{"formula": "WSSe/MoSe2 van der Waals bilayer (AbA BcB, upper layer ordered Se-W-S from the interface)", "case": "sites labeled bottom to top, uppercase for anions and lowercase for cations, strained to the same lattice parameter", "xc": "optB86b-vdW", "remark": "not checked against measurements", "calculated band gap [eV]": 1.14}
{"formula": "polar orthorhombic (Pca21) ZrO2 with Ce on 6.25% of the cation sites", "case": "(111) film at +3% biaxial strain, one quasi-random Zr30Ce2O64 cell, uniform polarization reversal with oxygen crossing the cation planes, through Pbcm", "xc": "HSE06 on r2SCAN+rVV10 geometries", "calculated band gap (at the transition state) [eV]": 3.75}
{"formula": "wurtzite AlN with Y on 8.33% of the cation sites", "case": "(0001) film at -1% biaxial strain, one quasi-random Al44Y4N48 cell", "xc": "HSE06 on r2SCAN+rVV10 geometries", "remark": "this method missed its lab check", "calculated band gap (counting any defect levels) [eV]": 5.03}
{"formula": "Ba-doped m-ZrO2 (P21/c), 3.12 cat% Ba, with 1.56% compensating O vacancies", "case": "Zr31BaO63 SQS supercell, one configuration, matched to the polar phase's (001) plane at -2% biaxial strain, own lowest-energy orientation", "xc": "r2SCAN+rVV10", "remark": "not checked against measurements", "calculated band gap (counting any defect levels) [eV]": 4.24}
{"formula": "α-PbO2-type TiO2 supercell (8 formula units) containing 1 Nd_Ti and 1 F_O substitutional defects", "case": "lowest-energy configuration found, zero stress, space group P1", "xc": "HSE06 on r2SCAN+rVV10 geometries", "remark": "not checked against measurements; the α-PbO2-type cell is partly reconstructed; the α-PbO2-type cell's phonons weren't tested; 4f levels left out", "calculated band gap [eV]": 4.21}
{"formula": "La/Al co-doped SrTiO3 perovskite (4 La replacing Sr and 4 Al replacing Ti per 8 f.u.)", "case": "one quasi-random cell, stress-free, space group Cc", "xc": "DD-PBE0 on r2SCAN+rVV10 geometries", "remark": "not checked against measurements", "calculated band gap [eV]": 4.09}
{"formula": "WOCl3", "sg": "#136", "xc": "rev-vdW-DF2", "remark": "has imaginary modes; on a k-mesh that can miss the band edges", "calculated band gap [eV]": 0.21}
{"formula": "Pca2₁ HfO2 with 3.12% Cd on cation sites, compensated by vacancies on 1.56% of O sites", "case": "0 GPa, one Hf31CdO63 quasirandom supercell, lowest of the unconstrained ferroelectric switching paths found, 32 formula units", "xc": "HSE06 on r2SCAN+rVV10 geometries", "calculated band gap (at the transition state) [eV]": 4.82}